According to r2SCAN+rVV10, CsGa₂I₇ (#5) has a pressure coefficient of the mean refractive index of 123.38 10⁻³ per GPa, a maximum stress-optic constant C of 42.6 per TPa, a largest longitudinal-mode acousto-optic figure of merit of 335.9 10⁻¹⁵ s³/kg and a Brillouin figure (n⁷p²/ρv)_max of 1255.8 10⁻⁹ m² s/kg.

According to r2SCAN+rVV10, BaSrNH (#160) has a pressure coefficient of the mean refractive index of 21.84 10⁻³ per GPa, a maximum stress-optic constant C of 28.98 per TPa, a largest longitudinal-mode acousto-optic figure of merit of 31.65 10⁻¹⁵ s³/kg and a Brillouin figure (n⁷p²/ρv)_max of 1359 10⁻⁹ m² s/kg.

At the r2SCAN+rVV10 level, MgHgCr2O8 (C2/m) shows a pressure coefficient of the mean refractive index of 12.46 10⁻³ per GPa, a maximum stress-optic constant C of 87.99 per TPa, a largest longitudinal-mode acousto-optic figure of merit of 30.7 10⁻¹⁵ s³/kg and a Brillouin figure (n⁷p²/ρv)_max of 964 10⁻⁹ m² s/kg.

According to r2SCAN+rVV10, RbAuTe (#51) has a pressure coefficient of the mean refractive index of 94.54 10⁻³ per GPa, a maximum stress-optic constant C of 235.23 per TPa, a largest longitudinal-mode acousto-optic figure of merit of 2051.87 10⁻¹⁵ s³/kg and a Brillouin figure (n⁷p²/ρv)_max of 9169 10⁻⁹ m² s/kg.

At the r2SCAN+rVV10 level, BaMgSbF (#129) shows a pressure coefficient of the mean refractive index of 5.91 10⁻³ per GPa, a maximum stress-optic constant C of 16.54 per TPa, a largest longitudinal-mode acousto-optic figure of merit of 13.79 10⁻¹⁵ s³/kg and a Brillouin figure (n⁷p²/ρv)_max of 137 10⁻⁹ m² s/kg.

According to r2SCAN+rVV10, Na₂RuONCl₅ (#31) has a pressure coefficient of the mean refractive index of 39.76 10⁻³ per GPa, a largest longitudinal-mode acousto-optic figure of merit of 40.99 10⁻¹⁵ s³/kg and a Brillouin figure (n⁷p²/ρv)_max of 700.7 10⁻⁹ m² s/kg.

According to r2SCAN+rVV10, Na₂PtO₂ (#71) has a pressure coefficient of the mean refractive index of 3.35 10⁻³ per GPa, a maximum stress-optic constant C of 11.38 per TPa, a largest longitudinal-mode acousto-optic figure of merit of 8.73 10⁻¹⁵ s³/kg and a Brillouin figure (n⁷p²/ρv)_max of 147 10⁻⁹ m² s/kg.

At the r2SCAN+rVV10 level, TlZnMoO₄(OH) (#62) shows a pressure coefficient of the mean refractive index of 20.20 10⁻³ per GPa, a maximum stress-optic constant C of 10.33 per TPa, a largest longitudinal-mode acousto-optic figure of merit of 34.5 10⁻¹⁵ s³/kg and a Brillouin figure (n⁷p²/ρv)_max of 811.2 10⁻⁹ m² s/kg.

According to r2SCAN+rVV10, K₂HfSe₃ (#15) has a pressure coefficient of the mean refractive index of 36.87 10⁻³ per GPa, a maximum stress-optic constant C of 26.89 per TPa, a largest longitudinal-mode acousto-optic figure of merit of 81.6 10⁻¹⁵ s³/kg and a Brillouin figure (n⁷p²/ρv)_max of 1149.6 10⁻⁹ m² s/kg.

At the r2SCAN+rVV10 level, elpasolite Cs₂LiYBr₆ shows a pressure coefficient of the mean refractive index of 27.78 10⁻³ per GPa, a maximum stress-optic constant C of 2.48 per TPa, a largest longitudinal-mode acousto-optic figure of merit of 15.1 10⁻¹⁵ s³/kg and a Brillouin figure (n⁷p²/ρv)_max of 211.8 10⁻⁹ m² s/kg.

According to r2SCAN+rVV10, CsBrCl2 (Pnma) has a pressure coefficient of the mean refractive index of 55.43 10⁻³ per GPa, a maximum stress-optic constant C of 134.5 per TPa, a largest longitudinal-mode acousto-optic figure of merit of 146.17 10⁻¹⁵ s³/kg and a Brillouin figure (n⁷p²/ρv)_max of 1635.5 10⁻⁹ m² s/kg.

At the r2SCAN+rVV10 level, β-CsBiS₂ shows a pressure coefficient of the mean refractive index of 56.00 10⁻³ per GPa, a maximum stress-optic constant C of 58.87 per TPa, a largest longitudinal-mode acousto-optic figure of merit of 208.22 10⁻¹⁵ s³/kg and a Brillouin figure (n⁷p²/ρv)_max of 2685 10⁻⁹ m² s/kg.

According to r²SCAN, Na₂TiBr₆ (#162) has a pressure coefficient of the mean refractive index of 45.18 10⁻³ per GPa, a maximum stress-optic constant C of 66.62 per TPa, a largest longitudinal-mode acousto-optic figure of merit of 111.08 10⁻¹⁵ s³/kg and a Brillouin figure (n⁷p²/ρv)_max of 1231.7 10⁻⁹ m² s/kg.

According to r2SCAN+rVV10, RbCu₃Cl₄ (#23) has a pressure coefficient of the mean refractive index of 48.89 10⁻³ per GPa, a maximum stress-optic constant C of 77.3 per TPa, a largest longitudinal-mode acousto-optic figure of merit of 76.73 10⁻¹⁵ s³/kg and a Brillouin figure (n⁷p²/ρv)_max of 977.6 10⁻⁹ m² s/kg.

According to r2SCAN+rVV10, K₂ZnI₄ (#4) has a pressure coefficient of the mean refractive index of 58.80 10⁻³ per GPa, a maximum stress-optic constant C of 17.38 per TPa, a largest longitudinal-mode acousto-optic figure of merit of 74.3 10⁻¹⁵ s³/kg and a Brillouin figure (n⁷p²/ρv)_max of 454.3 10⁻⁹ m² s/kg.

At the r2SCAN+rVV10 level, RbCuBr₂ (#84) shows a pressure coefficient of the mean refractive index of 42.00 10⁻³ per GPa, a maximum stress-optic constant C of 18.6 per TPa, a largest longitudinal-mode acousto-optic figure of merit of 38.13 10⁻¹⁵ s³/kg and a Brillouin figure (n⁷p²/ρv)_max of 273.8 10⁻⁹ m² s/kg.

At the r2SCAN+rVV10 level, Li₅NCl₂ (#166) shows a pressure coefficient of the mean refractive index of 5.44 10⁻³ per GPa, a maximum stress-optic constant C of 7.27 per TPa, a largest longitudinal-mode acousto-optic figure of merit of 1.30 10⁻¹⁵ s³/kg and a Brillouin figure (n⁷p²/ρv)_max of 81.3 10⁻⁹ m² s/kg.

At the r2SCAN+rVV10 level, Cs₂TeSe₂ (#36) shows a pressure coefficient of the mean refractive index of 161.68 10⁻³ per GPa, a maximum stress-optic constant C of 177.6 per TPa, a largest longitudinal-mode acousto-optic figure of merit of 955.25 10⁻¹⁵ s³/kg and a Brillouin figure (n⁷p²/ρv)_max of 14440 10⁻⁹ m² s/kg.

At the r2SCAN+rVV10 level, Cs₇RbTe₂S₁₀ (#1) shows a pressure coefficient of the mean refractive index of 78.54 10⁻³ per GPa, a maximum stress-optic constant C of 73.8 per TPa, a largest longitudinal-mode acousto-optic figure of merit of 240.57 10⁻¹⁵ s³/kg and a Brillouin figure (n⁷p²/ρv)_max of 2755.7 10⁻⁹ m² s/kg.

At the r²SCAN level, rhombohedral perovskite PrAlO₃ shows a pressure coefficient of the mean refractive index of 0.47 10⁻³ per GPa, a maximum stress-optic constant C of 10.8 per TPa, a largest longitudinal-mode acousto-optic figure of merit of 1.10 10⁻¹⁵ s³/kg and a Brillouin figure (n⁷p²/ρv)_max of 113 10⁻⁹ m² s/kg.

According to r2SCAN+rVV10, Cs₂Te₂S (#9) has a pressure coefficient of the mean refractive index of 168.01 10⁻³ per GPa, a maximum stress-optic constant C of 272.19 per TPa, a largest longitudinal-mode acousto-optic figure of merit of 3300 10⁻¹⁵ s³/kg and a Brillouin figure (n⁷p²/ρv)_max of 15888.6 10⁻⁹ m² s/kg.

According to r2SCAN+rVV10, Cu₃NbSe₂S₂ (#35) has a pressure coefficient of the mean refractive index of 33.06 10⁻³ per GPa, a maximum stress-optic constant C of 22.17 per TPa, a largest longitudinal-mode acousto-optic figure of merit of 47.96 10⁻¹⁵ s³/kg and a Brillouin figure (n⁷p²/ρv)_max of 2032 10⁻⁹ m² s/kg.

According to r2SCAN+rVV10, TlSe-type KInS2 (I4/mcm) has a pressure coefficient of the mean refractive index of 26.55 10⁻³ per GPa, a maximum stress-optic constant C of 22 per TPa, a largest longitudinal-mode acousto-optic figure of merit of 29.1 10⁻¹⁵ s³/kg and a Brillouin figure (n⁷p²/ρv)_max of 662.5 10⁻⁹ m² s/kg.

At the r2SCAN+rVV10 level, alpha-Zn₂V₂O₇ (#15) shows a pressure coefficient of the mean refractive index of 19.17 10⁻³ per GPa, a maximum stress-optic constant C of 11.2 per TPa, a largest longitudinal-mode acousto-optic figure of merit of 26.62 10⁻¹⁵ s³/kg and a Brillouin figure (n⁷p²/ρv)_max of 708.1 10⁻⁹ m² s/kg.

According to r2SCAN+rVV10, RbAu(SeO₄)₂ (#12) has a pressure coefficient of the mean refractive index of 22.78 10⁻³ per GPa, a maximum stress-optic constant C of 18.43 per TPa, a largest longitudinal-mode acousto-optic figure of merit of 29.7 10⁻¹⁵ s³/kg and a Brillouin figure (n⁷p²/ρv)_max of 363.9 10⁻⁹ m² s/kg.

At the r2SCAN+rVV10 level, CsGaSe₂-mC16 shows a pressure coefficient of the mean refractive index of 59.29 10⁻³ per GPa, a largest longitudinal-mode acousto-optic figure of merit of 130.13 10⁻¹⁵ s³/kg and a Brillouin figure (n⁷p²/ρv)_max of 926.8 10⁻⁹ m² s/kg.

According to r2SCAN+rVV10, BaAgSF (#129) has a pressure coefficient of the mean refractive index of 6.09 10⁻³ per GPa, a maximum stress-optic constant C of 12.14 per TPa, a largest longitudinal-mode acousto-optic figure of merit of 4.19 10⁻¹⁵ s³/kg and a Brillouin figure (n⁷p²/ρv)_max of 158 10⁻⁹ m² s/kg.

At the r2SCAN+rVV10 level, CsCuMoS4 (I-4) shows a pressure coefficient of the mean refractive index of 80.89 10⁻³ per GPa, a maximum stress-optic constant C of 90.29 per TPa, a largest longitudinal-mode acousto-optic figure of merit of 321.6 10⁻¹⁵ s³/kg and a Brillouin figure (n⁷p²/ρv)_max of 2709.5 10⁻⁹ m² s/kg.

At the r²SCAN level, PrGaO₃ (#62) shows a pressure coefficient of the mean refractive index of -0.74 10⁻³ per GPa, a maximum stress-optic constant C of 3.52 per TPa, a largest longitudinal-mode acousto-optic figure of merit of 0.76 10⁻¹⁵ s³/kg and a Brillouin figure (n⁷p²/ρv)_max of 9.1 10⁻⁹ m² s/kg.

According to r2SCAN+rVV10, CsGeBrCl₂ (#8) has a pressure coefficient of the mean refractive index of 198.35 10⁻³ per GPa, a maximum stress-optic constant C of 219.92 per TPa, a largest longitudinal-mode acousto-optic figure of merit of 3370.6 10⁻¹⁵ s³/kg and a Brillouin figure (n⁷p²/ρv)_max of 14926.9 10⁻⁹ m² s/kg.

At the r2SCAN+rVV10 level, AgPO3 (P212121) shows a pressure coefficient of the mean refractive index of 29.12 10⁻³ per GPa, a largest longitudinal-mode acousto-optic figure of merit of 32.55 10⁻¹⁵ s³/kg and a Brillouin figure (n⁷p²/ρv)_max of 347 10⁻⁹ m² s/kg.

According to r2SCAN+rVV10, B2 RbH has a pressure coefficient of the mean refractive index of 20.17 10⁻³ per GPa, a maximum stress-optic constant C of 11.1 per TPa, a largest longitudinal-mode acousto-optic figure of merit of 8.20 10⁻¹⁵ s³/kg and a Brillouin figure (n⁷p²/ρv)_max of 134.4 10⁻⁹ m² s/kg.